Calculated properties

An O atom (neighbours Ga at 1.86 Å (which has 4 O), In at 2.10 Å (3 O), In at 2.19 Å (6 O); 2.96 Å from the defect) at an O vacancy holding one H (charge 0; as H on metal; the missing O was bonded to 2 In and 1 Zn; nearest metals Zn at 1.7 Å, In at 2.3 Å, In at 2.4 Å, Ga at 3.2 Å and Ga at 3.7 Å) in amorphous InGaZnO4 of low density (4.75 g/cm³) was studied in r²SCAN (remark: a learned potential made the glass; this form is never the stable one in HSE06), where its s-projected atomic spin population (PAW sphere) equals 0.009 electrons and its p-electron spin moment of the atom within its PAW sphere equals 0.047 electrons.